First-principles data

formula	case	method	remark	core-level O 1s binding-energy shift (relative to its element's mean in the defect-free film) [eV]
a-InGaZnO4 at a low density of 4.75 g/cm³	O atom (of a hydroxyl; neighbours Ga at 1.94 Å (which has 4 O), Zn at 2.07 Å (4 O), Zn at 2.44 Å (5 O); H at 0.990 Å; 0.99 Å from the defect) at interstitial H (charge -1; as a hydroxyl; nearest metals Ga at 2.4 Å, Ga at 2.5 Å, Zn at 2.5 Å, Zn at 3.2 Å and In at 3.4 Å)	r2SCAN ΔSCF	a learned potential made the glass; metals trap two of the electrons, and in HSE06 such forms are almost never as stable as charge +1; includes a lasting rearrangement of the glass; without the cell's charged background, about 0.2 eV higher per unit of positive charge	1.52